{"compound": "Si(111) (top Si atoms each bonded to one OH) after replacing 5.2 OH/nm² with F", "system": "1.15 nm² cell", "method": "HSE06//r²SCAN+rVV10", "remark": "r2SCAN+rVV10 missed its lab check on level shifts", "valence band maximum of the slab's upper half relative to vacuum [eV]": -6.10, "CBM of the slab's upper half vs. vacuum [eV]": -4.53}
{"compound": "Mn dissolved interstitially in amorphous silicon nitride SiN:H with 20% H", "system": "charge 0, mean over cells", "method": "HSE06 on r²SCAN geometries", "remark": "not checked against measurements; the glass is a bond-switching model; a lower path may be missing; the guest binds to a flaw of the glass in some cells", "activation barrier for moving 10 Å from the ground-state site [eV]": 2.59}
{"compound": "otherwise clean InN(11-20)", "system": "reaction CH3* + H* → CH4(g) (recombinative desorption) at two bonded surface atoms (In-CH3 and N-H), 1.40 nm² cell", "method": "ωB97M-V//r²SCAN+rVV10", "remark": "not checked against measurements; the surface rearranged as it relaxed", "ΔE_rxn (separated products) [eV]": 1.20, "ΔE_rxn (adsorbed products, before desorption) [eV]": 0.88, "E_des (product) [eV]": 0.32}
{"compound": "the reaction CH3OH* → CH2OH* + H* on Ru(0001) precovered with 11.8 F per nm²", "system": "1.02 nm² cell", "method": "harmonic transition-state theory on rev-vdW-DF2", "remark": "this method missed its lab check on clean surfaces' barriers; the layer rearranges into a higher form than its reference, and a lower one may exist; the barrier may be too high, as the path starts above the reactants' lowest state", "300 °C reverse rate constant per site at unit coverages, log10(k/s⁻¹)": 11.8}
{"compound": "beta-PbF2 (111)", "system": "reaction Pb* + F* + SiBr4(g) → PbBr* + SiFBr3(g) at a top Pb atom (originally bonded to 7 F), 1.35 nm² cell", "method": "r²SCAN+rVV10", "remark": "not checked against measurements; may include a rearrangement of the surface", "reaction energy of ligand uptake [eV]": -1.20}
{"compound": "amorphous indium zinc oxide with an atomic In:Zn ratio of 5:1", "system": "O atom (bonded to 3 In; 3.00 Å from the defect) at an O vacancy holding one H (charge -1; as H on metal; the missing O was bonded to 3 In; nearest metals In at 1.8 Å, In at 2.1 Å, In at 2.4 Å, In at 3.4 Å and In at 3.6 Å)", "method": "r2SCAN", "remark": "such values missed their lab check; a learned potential made the glass; it may ionize in a larger cell; metals trap two of the electrons, and in HSE06 such forms are almost never as stable as charge +1", "¹⁷O quadrupole coupling constant (C_Q) [MHz]": 4.86, "quadrupolar asymmetry": 0.64}
{"compound": "amorphous In-Ga-Zn oxide (In:Ga:Zn = 1:2:1)", "system": "H atom (of a hydroxyl; nearest O at 0.974 and 1.70 Å; its O has Zn at 1.98 Å (which has 4 O), Zn at 2.07 Å (4 O)) at interstitial H (charge -1; as a hydroxyl; nearest metals Zn at 2.5 Å, Zn at 2.5 Å, Ga at 2.6 Å, Ga at 2.6 Å and Ga at 2.9 Å)", "method": "HSE06 on r²SCAN geometries", "remark": "such values missed their lab check, which had only other elements; a learned potential made the glass; metals trap two of the electrons, and in HSE06 such forms are almost never as stable as charge +1; includes a lasting rearrangement of the glass", "C_Q(²H) [MHz]": 0.257, "quadrupolar asymmetry": 0.04}
{"compound": "hydroxylated monoclinic HfO2 (-111) facet with 2.3 terminal OH and 2.3 μ-OH groups per nm²", "system": "Cl atom (bonded to Si, and to Hf of the surface; Cl-Si 2.30 Å, Cl-surface Hf 2.69 Å) of intact adsorbed SiMeCl3, coverage 0.76 per nm²", "method": "r²SCAN on r²SCAN+rVV10 geometries", "remark": "at best metastable, as a reacted form is lower", "Q_Bader of Cl (ground state) [e]": -0.73, "atoms-in-molecules (AIM) charge on Cl with the core vacancy present and its charge counted [e]": -0.01, "Bader electron gain ΔN of the adsorbate in response to core ionization (overestimates the transferred charge)": 0.16}
{"compound": "gas-phase dissociative ionization e⁻ + BMe2(acac) → BMe2 + acac⁺ (rearranged) + 2 e⁻", "system": "acac: acetylacetonato", "method": "PBE0-D3(BJ)//ωB97X-D3(BJ)", "remark": "not checked against measurements", "thermochemical threshold at 0 K [eV]": 13.85}
{"compound": "amorphous gallium zinc oxide with an atomic Ga:Zn ratio of 5:1", "system": "O atom (bonded to 3 Ga and 1 Zn; 3.54 Å from the defect) at interstitial H (charge -1; as a hydroxyl; nearest metals Ga at 2.4 Å, Ga at 2.5 Å, Ga at 2.6 Å, Ga at 2.6 Å and Ga at 2.9 Å)", "method": "HSE06 on r²SCAN geometries", "remark": "such values missed their lab check; a learned potential made the glass; metals trap two of the electrons; includes a lasting rearrangement of the glass; the sign means little, as η is near 1", "¹⁷O quadrupole coupling constant (C_Q) [MHz]": 2.62}
{"compound": "CH3CC adsorbed on Ru/Si-terminated CsCl-type RuSi(110) precovered with 14.4 Si per nm²", "system": "0.97 nm² cell", "method": "r²SCAN+rVV10//rev-vdW-DF2", "remark": "the same calculation in rev-vdW-DF2 missed its lab check on clean surfaces", "formation energy ΔEf with respect to gaseous CH4 and H2 [eV]": 3.97, "change in adsorbate binding energy from the clean surface (positive = weakened, negative = strengthened) [eV]": 0.06}
{"compound": "clean GaAs(110) surface", "system": "reaction AsH2C(CH3)3(g) → AsHC(CH3)3* + H* (dissociative adsorption; AsHC(CH3)3 goes to the Ga atom and H to the As atom) at two top atoms that face each other across a trough (bare Ga and bare As), 1.35 nm² cell", "method": "transition-state theory on rev-vdW-DF2//r²SCAN+rVV10", "remark": "r2SCAN+rVV10 missed its lab check on barriers", "common logarithm of the rate constant in s⁻¹ for the adsorbed reactant to cross the barrier at 400 °C": 9.2, "common logarithm of the rate constant in s⁻¹ for the adsorbed reactant to cross the barrier at 550 °C": 9.9, "common logarithm of the rate constant in s⁻¹ for the adsorbed reactant to cross the barrier at 700 °C": 10.3}